Computed values

crystal; symmetry; theory; result
InBr3; C2/m; r²SCAN+rVV10; "elastic constant (C11) 39.2 GPa; elastic constant (C12) 14.3 GPa; elastic constant (C13) 5.3 GPa; elastic constant (C22) 40.2 GPa; elastic constant (C23) 5.3 GPa; elastic constant (C33) 23.1 GPa"
La₈Rh₅Ir; I4̄, #82; r2SCAN; "elastic constant (C11) 97.8 GPa; elastic constant (C12) 45.2 GPa; elastic constant (C13) 45.3 GPa; elastic constant (C33) 95.5 GPa; elastic constant (C44) 13.9 GPa; elastic constant (C66) 14.5 GPa"